Simulation summary

* Pd_Ta defect at a depth of 0.6 Å in N-terminated ε-TaN(10-11): r2SCAN+rVV10 on rescaled rev-vdW-DF2 geometries (remark: the same calculation in rev-vdW-DF2 missed its lab check on pure metals; reference state: metastable, as a structure with a displaced host atom lies over 1 eV lower) segregation energy (from the like site 3.7 Å deep, negative if this site is favored) -3.75 eV
* titanium (P6_3/mmc, hexagonal), Bi_Ti at the unstable stacking fault along the 1/3[-12-10] slip path on (10-10): PBEsol on r2SCAN geometries (remark: not checked against measurements) segregation energy (on the site nearest the fault plane, negative if bound) -0.122 eV, segregation energy (on the lowest site near the fault, negative if bound) -0.367 eV